DFT results

HfZrIr2Co2In2 [P-4m2] by PBEsol -> elastic stiffness constant C13 160.4 GPa, elastic stiffness constant C33 247.4 GPa, elastic stiffness constant C44 99.15 GPa, largest atomic spin magnetic moment 0.987 μ_B, νH 0.333, longitudinal sound velocity vl (polycrystalline) 4.681 km/s
In5Ga3P4As4 [Cm], under biaxial strain of +1.5% in the (010) plane, other dimensions fixed by HSE06 -> mean nearest-neighbor separation 2.498 angstrom, smallest first-neighbour distance of gallium 2.414 angstrom, d_max from Ga to its first coordination shell 2.534 angstrom
Be2Zn2STe3 [Pmm2] by TASK -> onset energy of strong light absorption (abs. coeff. 10/μm) 3.916 eV, reflectance R at λ = 589 nm 19.04 %, 589 nm refractive index 2.548, extinction coefficient κ (λ = 589 nm) 0.000, 193 nm refractive index 2.767, extinction coefficient κ (λ = 193 nm) 2.526
ZrFe2In [P4/mmm] by MS0 (remark: doubtful) -> cell volume per atom 16.6 Å³/atom
Ti5Nb [Amm2] by SevenNet-0 (machine-learned potential) (remark: doubtful) -> polycrystalline shear modulus in the Voigt-Reuss-Hill approximation 10.61 GPa, Hill Young's modulus EH 30.86 GPa, νH 0.455, longitudinal sound velocity vl (polycrystalline) 4.914 km/s, speed of sound (shear waves, polycrystal) 1.413 km/s, Debye temperature from elastic wave velocities 185.4 K
VW2Si6 [Immm], at 16 gigapascals by r2SCAN -> cell volume per atom 12.3 Å³/atom
Ga6AlAs6Sb [R3m], under biaxial strain of -3% in the (11-20) plane by PBEsol -> cell volume per atom 22.6 Å³/atom
RbNa2Au3BiP [R3m] by SevenNet-0 (machine-learned potential) (remark: doubtful: it relaxed to a cell whose proportions differ from the given one's by over 8%) -> minimum optical phonon frequency ω_min at the Γ point (imaginary modes negative) 26.21 cm^-1
MnTiCl6 [R-3], sheared by +2.25% between the [11-20] and [0001] axes by HLE17 -> largest atomic spin magnetic moment 4.614 μ_B
CoAl6 [R-3m] by PET-OMat-S (machine-learned potential) -> formation enthalpy -0.09 eV/atom
NaLiRaSnS4 [I-4] by HSE06 -> formation enthalpy -1.31 eV/atom
Ir5Pt3Ni2 [Cm], Cm order with 48% unlike pairs by PET-OMat-S (machine-learned potential) -> energy difference ΔE with respect to the Cm arrangement having 52% dissimilar-atom pairs -16.47 meV per atom
TaSn2Se6 [C2/m] by rVV10 -> density of states within about 0.2 eV of the Fermi energy 0.269 states/eV per atom
Cd6Zn2Se5Te3 [P3m1], sheared by +2.25% between the [0001] and [1-100] axes by TPSSh -> computed smallest valence-to-conduction band gap at the same k-point 0.815 eV
ordered Hf0.75Ti0.25Se2 [R-3m] by r2SCAN+D3(BJ) -> formation enthalpy -1.48 eV/atom
SrAg3Al2 [P6/mmm] by PBEsol -> bulk modulus 77 GPa